Computed values

When Sc2InYN4 (Cmmm) is calculated with PET-OMAD-S (machine-learned potential), the G_Hill is 115.0 GPa, the Hill Young's modulus E_H is 285.9 GPa, the Hill-averaged Poisson ratio is 0.243, the longitudinal wave speed c_L in a polycrystal is 7.582 km s⁻¹, the v_t (polycrystal) is 4.418 km s⁻¹ and the Debye temperature from elastic constants is 631.8 K.
When VRuHfSi2 (No. 119) is calculated with MACE-MPA-0 (machine-learned potential), the G_Hill is 49.78 GPa, the Hill Young's modulus E_H is 136.9 GPa, the C11 is 198.1 GPa, the C12 is 163.8 GPa, the C13 is 158.9 GPa and the C33 is 329.8 GPa.
When PbSr4Te3Se2 (No. 8) is calculated with SevenNet-l3i5 (machine-learned potential), the G_Hill is 16.23 GPa, the Hill Young's modulus E_H is 41.71 GPa, the frequency of the highest optical mode at Γ in the computed cell is 125.2 cm⁻¹, the mixing enthalpy with respect to I4/m Sr4PbSe5 and I4/m Sr4PbTe5 is 15.63 meV per atom, the Hill-averaged Poisson ratio is 0.285 and the longitudinal wave speed c_L in a polycrystal is 3.228 km s⁻¹.
When ordered Mg0.25Zn0.75S0.5Te0.5 (No. 6) is calculated with PET-OMAD-S (machine-learned potential), the G_Hill is 22.27 GPa, the Hill Young's modulus E_H is 58.70 GPa, the Hill-averaged Poisson ratio is 0.318, the longitudinal wave speed c_L in a polycrystal is 4.248 km s⁻¹, the v_t (polycrystal) is 2.194 km s⁻¹ and the Debye temperature from elastic constants is 252.8 K.
When ordered Sc0.5In0.5N (No. 166) is calculated with PET-MAD-S 1.6 (machine-learned potential), the G_Hill is 114.2 GPa, the Hill Young's modulus E_H is 286.4 GPa, the C11 is 384.5 GPa, the C12 is 109.3 GPa, the C13 is 94.78 GPa and the C33 is 375.3 GPa.
When PbAgO2 (P4/mmm) is calculated with MACE-MPA-0 (machine-learned potential), the G_Hill is 32.20 GPa, the Hill Young's modulus E_H is 84.86 GPa, the C11 is 194.7 GPa, the C12 is 65.79 GPa, the C13 is 28.68 GPa and the C33 is 106.5 GPa.
When MnBaSb (No. 129) is calculated with SevenNet-0 (machine-learned potential) (remark: not the ground state), the G_Hill is 14.94 GPa, the Hill Young's modulus E_H is 39.11 GPa, the C11 is 64.07 GPa, the C12 is 22.27 GPa, the C13 is 24.56 GPa and the C33 is 41.68 GPa.
We ran EAM (force field) on Cu2NiPt (P4/mmm) and found that its G_Hill is 58.97 GPa, its Hill Young's modulus E_H is 159.5 GPa, its C11 is 229.3 GPa, its C12 is 172.0 GPa, its C13 is 154.8 GPa and its C33 is 208.1 GPa.
When Al3NiW2 (No. 166) is calculated with EAM (force field) (remark: doubtful: it relaxed to a cell whose proportions differ from the given one's by over 8%), the G_Hill is 59.46 GPa, the Hill Young's modulus E_H is 160.4 GPa, the C11 is 252.8 GPa, the C12 is 137.0 GPa, the C13 is 134.2 GPa and the C33 is 272.4 GPa.
When LiAgSO4 (I-4) is calculated with DFT-PBEsol, the G_Hill is 11.60 GPa, the Hill Young's modulus E_H is 32.27 GPa, the C11 is 65.15 GPa, the C12 is 37.10 GPa and the C13 is 44.93 GPa.
When ordered NaSn0.5Ge0.5Te2 (No. 42) is calculated with PET-OMat-S (machine-learned potential), the G_Hill is 5.59 GPa, the Hill Young's modulus E_H is 15.18 GPa, the Hill-averaged Poisson ratio is 0.357, the longitudinal wave speed c_L in a polycrystal is 2.503 km s⁻¹, the v_t (polycrystal) is 1.179 km s⁻¹ and the Debye temperature from elastic constants is 116.9 K.
When ordered CsLi2As0.5Sb0.5 (No. 25) is calculated with PET-MAD-S 1.6 (machine-learned potential), the G_Hill is 11.34 GPa, the Hill Young's modulus E_H is 27.67 GPa, the Hill-averaged Poisson ratio is 0.221, the longitudinal wave speed c_L in a polycrystal is 3.031 km s⁻¹, the v_t (polycrystal) is 1.815 km s⁻¹ and the Debye temperature from elastic constants is 193.3 K.
When NiAs-type MgSe (No. 194) is calculated with PET-OMAD-S (machine-learned potential), the G_Hill is 33.40 GPa, the Hill Young's modulus E_H is 85.02 GPa, the C11 is 107.8 GPa, the C12 is 44.29 GPa, the C13 is 31.02 GPa and the C33 is 133.3 GPa.
We ran PET-OMAD-S (machine-learned potential) on AuSc2Mg (No. 225) and found that its G_Hill is 35.76 GPa, its Hill Young's modulus E_H is 93.30 GPa, its C11 is 104.3 GPa, its C12 is 67.07 GPa, its C44 is 55.29 GPa and its Hill-averaged Poisson ratio is 0.304.
When MgAl2Se4 (I-4) is calculated with PET-OMat-S (machine-learned potential), the G_Hill is 19.92 GPa, the Hill Young's modulus E_H is 49.87 GPa, the C11 is 50.01 GPa, the C12 is 20.85 GPa, the C13 is 27.66 GPa and the C33 is 49.58 GPa.
We ran PET-OMat-S (machine-learned potential) on ZnCuTi4 (No. 123) and found that its G_Hill is 46.54 GPa, its Hill Young's modulus E_H is 122.1 GPa, its C11 is 168.3 GPa, its C12 is 55.31 GPa, its C13 is 99.18 GPa and its C33 is 131.3 GPa.
When Sr3Ba3As4P2 (No. 189) is calculated with DFT-PBEsol, the G_Hill is 21.49 GPa, the Hill Young's modulus E_H is 55.02 GPa, the C11 is 66.19 GPa, the C12 is 29.92 GPa and the C13 is 29.28 GPa.
When Rh4Ti (No. 139) is calculated with MACE-MPA-0 (machine-learned potential), the G_Hill is 80.54 GPa, the Hill Young's modulus E_H is 214.8 GPa, the C11 is 353.8 GPa, the C12 is 110.9 GPa, the C13 is 180.9 GPa and the C33 is 282.7 GPa.
When Cs2TeF4Cl2 (No. 139) is calculated with PET-MAD-S 1.6 (machine-learned potential), the G_Hill is 4.38 GPa, the Hill Young's modulus E_H is 11.99 GPa, the Hill-averaged Poisson ratio is 0.368, the longitudinal wave speed c_L in a polycrystal is 2.522 km s⁻¹, the v_t (polycrystal) is 1.152 km s⁻¹ and the Debye temperature from elastic constants is 124.2 K.
When VHfP (No. 189) is calculated with MACE-MPA-0 (machine-learned potential), the G_Hill is 109.6 GPa, the Hill Young's modulus E_H is 276.1 GPa, the C11 is 317.9 GPa, the C12 is 118.6 GPa, the C13 is 133.7 GPa and the C33 is 316.2 GPa.
When Na5HBr3F (Cm) is calculated with DFT-PBEsol, the G_Hill is 9.09 GPa, the Hill Young's modulus E_H is 23.92 GPa, the Hill-averaged Poisson ratio is 0.316, the longitudinal wave speed c_L in a polycrystal is 3.403 km s⁻¹ and the v_t (polycrystal) is 1.766 km s⁻¹.
When BaCa2Zn (P4/mmm) is calculated with MACE-MPA-0 (machine-learned potential), the G_Hill is 11.37 GPa, the Hill Young's modulus E_H is 28.44 GPa, the C11 is 40.72 GPa, the C12 is 6.05 GPa, the C13 is 11.33 GPa and the C33 is 32.28 GPa.
We ran DFT-PBEsol on TaCu3S4 (No. 215) and found that its G_Hill is 18.68 GPa, its Hill Young's modulus E_H is 52.50 GPa, its C11 is 113.8 GPa, its C12 is 82.16 GPa and its C44 is 20.89 GPa.
When ordered Sn0.5Ge2.5Pb (No. 160) is calculated with PET-MAD-S 1.6 (machine-learned potential), the G_Hill is 12.57 GPa, the Hill Young's modulus E_H is 34.29 GPa, the C11 is 56.76 GPa, the C12 is 31.15 GPa, the C13 is 37.77 GPa and the C33 is 50.27 GPa.
When Ti2Hf2C (No. 164) is calculated with MACE-MPA-0 (machine-learned potential), the G_Hill is 47.17 GPa, the Hill Young's modulus E_H is 125.0 GPa, the C11 is 207.8 GPa, the C12 is 89.89 GPa, the C13 is 69.28 GPa and the C33 is 198.4 GPa.
We ran DFT-PBEsol on ZnAg2SiSe3S (No. 31) and found that its G_Hill is 19.10 GPa, its Hill Young's modulus E_H is 51.97 GPa, its frequency of the highest optical mode at Γ in the computed cell is 477.3 cm⁻¹, its mixing enthalpy with respect to Pmn21 Ag2ZnSiS4 and Pmn21 Ag2ZnSiSe4 is -4.340 meV per atom, its Hill-averaged Poisson ratio is 0.360 and its longitudinal wave speed c_L in a polycrystal is 4.060 km s⁻¹.
When ordered Mg0.5Hg0.5SiSb2 (No. 82) is calculated with PET-MAD-S 1.6 (machine-learned potential), the G_Hill is 21.71 GPa, the Hill Young's modulus E_H is 56.50 GPa, the C11 is 69.96 GPa, the C12 is 37.85 GPa, the C13 is 38.11 GPa and the C33 is 60.22 GPa.
We ran PET-OMAD-S (machine-learned potential) on Cs3K2AgSb2 (R-3m) and found that its G_Hill is 8.26 GPa, its Hill Young's modulus E_H is 20.78 GPa, its C11 is 28.66 GPa, its C12 is 9.61 GPa, its C13 is 5.38 GPa and its C33 is 30.75 GPa.
When Cu2HgGeTe2SSe (Cm) is calculated with PET-MAD-S 1.6 (machine-learned potential), the G_Hill is 20.91 GPa, the Hill Young's modulus E_H is 55.72 GPa, the frequency of the highest optical mode at Γ in the computed cell is 301.0 cm⁻¹, the mixing enthalpy with respect to Cm Cu2HgGeS3Se and Cm Cu2HgGeTe3Se is 23.71 meV per atom, the Hill-averaged Poisson ratio is 0.333 and the longitudinal wave speed c_L in a polycrystal is 3.623 km s⁻¹.
When NaCuC2 (P4/mmm) is calculated with rev-vdW-DF2, the G_Hill is 21.95 GPa, the Hill Young's modulus E_H is 56.65 GPa, the C11 is 44.72 GPa, the C12 is 14.30 GPa and the C13 is 2.72 GPa.
We ran DFT (LDA) on GeBiTe3 (No. 162) and found that its G_Hill is 15.21 GPa, its Hill Young's modulus E_H is 38.75 GPa, its C11 is 65.72 GPa, its C12 is 22.20 GPa, its C13 is 17.57 GPa and its C33 is 30.57 GPa.
When AlZnAuSc (No. 216) is calculated with PET-OMAD-S (machine-learned potential), the G_Hill is 28.22 GPa, the Hill Young's modulus E_H is 77.64 GPa, the C11 is 119.6 GPa, the C12 is 96.07 GPa, the C44 is 50.02 GPa and the Hill-averaged Poisson ratio is 0.376.